DFT results

crystal & symmetry & case & theory & remark & surface energy per unit area [J m-2] \\
\hline
orthorhombic MgPd$_{2}$ & Pnma & (100)-oriented surface, 10.9 Å thin film & DFT (PBEsol) & - & 1.62 \\
rhombohedral Ag$_{2}$CuAl$_{2}$ & R-3m & (0001)-oriented surface, 10.7 Å thin film & hybrid DFT (HSE06) & doubtful: it includes the strain energy of another functional's geometry & 0.95 \\